Simulation summary

We ran r2SCAN on a Ga atom (bonded to 4 O; 3.22 Å from the defect) at an O vacancy (charge +2; the missing O was bonded to 1 In and 2 Ga; nearest metals Ga at 1.9 Å, In at 2.2 Å, Ga at 2.3 Å, Ga at 3.2 Å and Ga at 3.3 Å) in amorphous In-Ga oxide (In:Ga = 1:5) (remark: such values missed their lab check; a learned potential made the glass) and found that its quadrupole coupling C_Q of ⁷¹Ga is -7.7 MHz and its field-gradient asymmetry η is 0.27.
We ran HSE06 on r2SCAN geometries on a Ga atom (bonded to 5 O at 1.85 to 2.00 Å) in am-Ga<sub>2</sub>O<sub>3</sub> (defect-free, quenched sample 5) (remark: such values missed their lab check; a learned potential made the glass) and found that its quadrupole coupling C_Q of ⁷¹Ga is -27.8 MHz.
When a Ga atom (bonded to 4 O and 1 H; to 4 O without the defect; 1.92 Å from the defect) at interstitial H (charge -1; as H on metal; nearest metals Zn at 1.6 Å, Ga at 1.9 Å, Ga at 2.7 Å, Zn at 2.7 Å and Zn at 3.6 Å) in amorphous indium gallium zinc oxide with an atomic ratio of In:Ga:Zn = 1:3:2 is calculated with LAK on r2SCAN geometries (remark: such values missed their lab check; a learned potential made the glass; usually not the lowest form at this charge), the quadrupole coupling C_Q of ⁷¹Ga is -27.7 MHz.
When a Ga atom (bonded to 5 O; 2.87 Å from the defect) at interstitial H (charge -1; as H on metal; nearest metals Zn at 1.8 Å, In at 1.9 Å, Ga at 2.9 Å, Zn at 2.9 Å and In at 3.1 Å) in amorphous indium gallium zinc oxide with an atomic ratio of In:Ga:Zn = 1:4:1 is calculated with r2SCAN (remark: such values missed their lab check; a learned potential made the glass; usually not the lowest form at this charge), the quadrupole coupling C_Q of ⁷¹Ga is 21.8 MHz and the field-gradient asymmetry η is 0.42.
When a Ga atom (bonded to 4 O; 3.46 Å from the defect) at an O vacancy (charge +2; the missing O was bonded to 1 Ga and 3 Zn; nearest metals Ga at 2.0 Å, Zn at 2.1 Å, Zn at 2.7 Å, Zn at 2.8 Å and Ga at 3.4 Å) in amorphous indium gallium zinc oxide with an atomic ratio of In:Ga:Zn = 1:3:6 is calculated with HSE06 on r2SCAN geometries (remark: such values missed their lab check; a learned potential made the glass), the quadrupole coupling C_Q of ⁷¹Ga is 19.4 MHz.
When a Ga atom (bonded to 4 O; 3.30 Å from the defect) at an O vacancy (charge 0; the missing O was bonded to 1 In, 1 Ga and 1 Zn; nearest metals Zn at 1.5 Å, In at 1.6 Å, Ga at 2.6 Å, Ga at 3.3 Å and In at 3.7 Å) in amorphous InGaZnO<sub>4</sub> quenched at 3 K/ps is calculated with HSE06 on r2SCAN geometries (remark: such values missed their lab check; a learned potential made the glass), the quadrupole coupling C_Q of ⁷¹Ga is 24.6 MHz.
When a Ga atom (bonded to 4 O; to 5 O without the defect; 2.52 Å from the defect) at an O vacancy (charge +2; the missing O was bonded to 1 In and 2 Ga; nearest metals Ga at 2.4 Å, In at 2.5 Å, Ga at 2.5 Å, In at 3.1 Å and Ga at 3.6 Å) in amorphous oxide of In and Ga in the atomic ratio 1:2 is calculated with r2SCAN (remark: such values missed their lab check; a learned potential made the glass; includes a lasting rearrangement of the glass; the sign means little, as η is near 1), the quadrupole coupling C_Q of ⁷¹Ga is 13.7 MHz and the field-gradient asymmetry η is 0.94.
When a Ga atom (bonded to 4 O; 3.31 Å from the defect) at interstitial H (charge +1; as a hydroxyl; nearest metals In at 2.7 Å, Zn at 2.7 Å, Zn at 2.8 Å, In at 2.8 Å and In at 2.9 Å) in amorphous indium gallium zinc oxide with an atomic ratio of In:Ga:Zn = 4:1:1 is calculated with LAK on r2SCAN geometries (remark: such values missed their lab check; a learned potential made the glass), the quadrupole coupling C_Q of ⁷¹Ga is 10.9 MHz.
We ran HSE06 on r2SCAN geometries on a Ga atom (bonded to 4 O; 2.80 Å from the defect) at interstitial H (charge -1; as a hydroxyl; nearest metals In at 2.6 Å, In at 2.6 Å, Ga at 2.8 Å, Ga at 2.9 Å and In at 2.9 Å) in amorphous oxide of In and Ga in the atomic ratio 2:1 (remark: such values missed their lab check; a learned potential made the glass; it may ionize in a larger cell; metals trap two of the electrons, and in HSE06 such forms are almost never as stable as charge +1; includes a lasting rearrangement of the glass) and found that its quadrupole coupling C_Q of ⁷¹Ga is -12.2 MHz.
When a Ga atom (bonded to 4 O at 1.81 to 1.88 Å) (the highest in coupling of 3 such) in amorphous indium gallium zinc oxide with an atomic ratio of In:Ga:Zn = 1:2:1 (defect-free, quenched sample 6) is calculated with HSE06 on r2SCAN geometries (remark: such values missed their lab check; a learned potential made the glass), the quadrupole coupling C_Q of ⁷¹Ga is 21.6 MHz.
When a Ga atom (bonded to 4 O at 1.81 to 1.91 Å) in amorphous oxide of Ga and Zn in the atomic ratio 1:1 (defect-free, quenched sample 4) is calculated with HSE06 on r2SCAN geometries (remark: such values missed their lab check; a learned potential made the glass), the quadrupole coupling C_Q of ⁷¹Ga is 19.5 MHz.
We ran LAK on r2SCAN geometries on a Ga atom (bonded to 4 O; 3.39 Å from the defect) at an O vacancy (charge +2; the missing O was bonded to 3 In and 1 Ga; nearest metals In at 2.1 Å, Ga at 2.2 Å, In at 2.3 Å, In at 2.6 Å and Ga at 3.4 Å) in amorphous oxide of In and Ga in the atomic ratio 1:1 (remark: such values missed their lab check; a learned potential made the glass; the sign means little, as η is near 1) and found that its quadrupole coupling C_Q of ⁷¹Ga is 20.5 MHz.
When a Ga atom (bonded to 4 O; 3.41 Å from the defect) at an O vacancy holding one H (charge +1; as H on metal; the missing O was bonded to 1 Ga and 2 Zn; nearest metals Ga at 1.8 Å, Zn at 1.9 Å, Zn at 2.6 Å, Zn at 3.4 Å and Ga at 3.4 Å) in amorphous oxide of Ga and Zn in the atomic ratio 1:2 is calculated with HSE06 on r2SCAN geometries (remark: such values missed their lab check; a learned potential made the glass), the quadrupole coupling C_Q of ⁷¹Ga is -19.2 MHz.
We ran HSE06 on r2SCAN geometries on a Ga atom (bonded to 5 O at 1.88 to 1.96 Å) in amorphous oxide of Ga and Zn in the atomic ratio 2:1 (defect-free, quenched sample 8) (remark: such values missed their lab check; a learned potential made the glass) and found that its quadrupole coupling C_Q of ⁷¹Ga is -17.0 MHz.
When a Ga atom (neighbours O at 1.83, 1.83, 1.84 and 1.85 Å; nearest metal Ga at 3.03 Å; 2.19 Å from the defect) at an O vacancy (charge +2; the missing O was bonded to 3 Ga; nearest metals Ga at 2.0 Å, Ga at 2.2 Å, Ga at 2.2 Å, Ga at 3.1 Å and Ga at 3.6 Å) in amorphous oxide of Ga and Zn in the atomic ratio 5:1 is calculated with r2SCAN (remark: such values missed their lab check; a learned potential made the glass), the quadrupole coupling C_Q of ⁷¹Ga is 19.8 MHz and the field-gradient asymmetry η is 0.26.
We ran r2SCAN on a Ga atom (bonded to 5 O; 3.76 Å from the defect) at interstitial H (charge -1; as a hydroxyl; nearest metals Zn at 2.3 Å, Zn at 2.3 Å, Zn at 2.4 Å, Zn at 2.4 Å and Zn at 2.5 Å) in amorphous oxide of Ga and Zn in the atomic ratio 1:5 (remark: such values missed their lab check; a learned potential made the glass; it may ionize in a larger cell; metals trap two of the electrons, and in HSE06 such forms are almost never as stable as charge +1; includes a lasting rearrangement of the glass) and found that its quadrupole coupling C_Q of ⁷¹Ga is 5.8 MHz and its field-gradient asymmetry η is 0.53.